Computed values

Sr6Bi2SbN [P21/c] | HSE06 | computed smallest direct band-gap energy Eg,dir: 0.91 eV | computed Eg (with SOC): 0.68 eV | computed lowest direct bandgap including spin-orbit interaction: 0.68 eV